compound & system & method & remark & result \\
\hline
a-Al₂O₃ with a surface OH coverage of 7.2 per nm² & reaction [C6H6N]* + Ru(tmm)(CO)3 → [C6H6N]Ru(tmm)(CO)2* + CO (Ru(tmm)(CO)3 = tricarbonyl(trimethylenemethane)ruthenium) at a full inhibitor layer of aniline (bound by aniline + OH* → C6H6N* + H2O; 4.5 per nm²), less one molecule per cell,, 1.11 nm² cell, gas at 10 Pa & transition-state theory on optB88-vdW//r2SCAN+rVV10 & not checked against measurements; an unconfirmed saddle; one patch of a glass that a learned potential made; the slab has a lower form; with estimated vibrations & Arrhenius activation energy of the reaction from the adsorbed state at 250 °C 1.56 eV; decadic logarithm of the rate coefficient in s⁻¹ for reaction out of the adsorbed state at 250 °C -3.1; log kb (base 10, backward reaction, s⁻¹) at 250 °C 10.3; log10 of the reactive sticking probability at 250 °C -15.2 \\
amorphous SiO2 with 4.1 OH per nm² & reaction O-H* + HfCp2Me2 → O-Hf(C5H5)2Me* + CH4 (HfCp2Me2 = bis(cyclopentadienyl)dimethylhafnium), 1.45 nm² cell, gas at 10 Pa & transition-state theory on HSE06-D3(BJ)//r2SCAN+rVV10 & r2SCAN+rVV10 missed its lab check on sticking probabilities; a lower path may exist; one patch of a glass that a learned potential made; the slab has a lower form & Arrhenius activation energy of the reaction from the adsorbed state at 250 °C 0.43 eV; decadic logarithm of the rate coefficient in s⁻¹ for reaction out of the adsorbed state at 250 °C 8.3; log kb (base 10, backward reaction, s⁻¹) at 250 °C -7.3; log10 of the reactive sticking probability at 250 °C 0.0 \\
a-HfO₂ with a surface OH coverage of 6.7 per nm² & reaction O-H* + HfCl4 → O-HfCl3* + HCl at a full inhibitor layer of CF3COOH (bound by CF3COOH + OH* → C2O2F3* + H2O; 4.2 per nm²), less one molecule per cell,, 1.19 nm² cell, gas at 10 Pa & transition-state theory on optB88-vdW//r2SCAN+rVV10 & not checked against measurements; from a constrained structure, not a true saddle; one patch of a glass that a learned potential made; the products lie above the transition state; with estimated vibrations & Arrhenius activation energy of the reaction from the adsorbed state at 250 °C 0.66 eV; decadic logarithm of the rate coefficient in s⁻¹ for reaction out of the adsorbed state at 250 °C 6.8; log10 of the reactive sticking probability at 250 °C -5.1 \\
pristine Cu(111) & reaction Et2S → C4H9S* + H* (by C-H scission; Et2S = diethyl sulfide), 0.88 nm² cell, gas at 10 Pa & transition-state theory on r2SCAN+rVV10 & this method missed its lab check on sticking probabilities & Arrhenius activation energy of the reaction from the adsorbed state at 250 °C 1.21 eV; log10(ν / s⁻¹) of the reaction out of the adsorbed state at 250 °C 12.8; decadic logarithm of the rate coefficient in s⁻¹ for reaction out of the adsorbed state at 250 °C 1.2; log kb (base 10, backward reaction, s⁻¹) at 250 °C 5.7; log10 of the reactive sticking probability at 250 °C -4.1 \\
bare W(110) & reaction [C4H10O3P]H* + Hf(NMe2)4 → [C4H10O3P]Hf(NMe2)3* + HNMe2 (Hf(NMe2)4 = tetrakis(dimethylamido)hafnium) at a full inhibitor layer of butylphosphonic acid (bound by BuPO3H2 → PC4H10O3* + ½ H2; 5.4 per nm²), less one molecule per cell,, 1.48 nm² cell, gas at 10 Pa & transition-state theory on rev-vdW-DF2//r2SCAN+rVV10 & not checked against measurements; the reference layer relaxed to a lower form; with estimated vibrations & Arrhenius activation energy of the reaction from the adsorbed state at 250 °C 1.50 eV; decadic logarithm of the rate coefficient in s⁻¹ for reaction out of the adsorbed state at 250 °C -5.9; log10 of the reactive sticking probability at 250 °C -20.2 \\
amorphous Si3N4 with 4.3 NH2 and 4.3 NH per nm² & reaction N-H* + SiH3(nBu) → N-SiH2(nBu)* + H2 (SiH3(nBu) = butylsilane), 1.16 nm² cell, gas at 10 Pa & transition-state theory on rev-vdW-DF2//r2SCAN+rVV10 & this method missed its lab check on sticking probabilities; its edge-sharing tetrahedra may be unusually reactive; one patch of a glass that a learned potential made; the slab has a lower form & Arrhenius activation energy of the reaction from the adsorbed state at 250 °C 1.38 eV; decadic logarithm of the rate coefficient in s⁻¹ for reaction out of the adsorbed state at 250 °C -1.7; log kb (base 10, backward reaction, s⁻¹) at 250 °C -7.1; log10 of the reactive sticking probability at 250 °C -14.3 \\
bare Ru(0001) & reaction CoCp(CO)2 → C7H4CoO2* + H* (by C-H scission; CoCp(CO)2 = dicarbonyl(cyclopentadienyl)cobalt) at a full inhibitor layer of butanethiol (bound by BuSH → C4H9S* + ½ H2; 5.7 per nm²), less one molecule per cell,, 1.57 nm² cell, gas at 10 Pa & transition-state theory on rev-vdW-DF2//r2SCAN+rVV10 & not checked against measurements; with estimated vibrations & Arrhenius activation energy of the reaction from the adsorbed state at 250 °C 0.72 eV; decadic logarithm of the rate coefficient in s⁻¹ for reaction out of the adsorbed state at 250 °C 4.7; log kb (base 10, backward reaction, s⁻¹) at 250 °C 8.4; log10 of the reactive sticking probability at 250 °C -9.6 \\
pristine Mo(110) & reaction [C8H17S]* + MoCl5 → Cl* + [C8H17S]MoCl4* at a full inhibitor layer of 1-octanethiol (bound by OctSH → C8H17S* + ½ H2; 5.9 per nm²), 1.54 nm² cell, gas at 10 Pa & transition-state theory on r2SCAN+rVV10 & not checked against measurements; from a constrained structure, not a true saddle; the adsorbed precursor is ionized, so this holds only at about one per cell; the top may be a constrained point on the way into the layer; with estimated vibrations & Arrhenius activation energy of the reaction from the adsorbed state at 400 °C 2.67 eV; log10(ν / s⁻¹) of the reaction out of the adsorbed state at 400 °C 12.4; decadic logarithm of the rate coefficient in s⁻¹ for reaction out of the adsorbed state at 400 °C -7.6 \\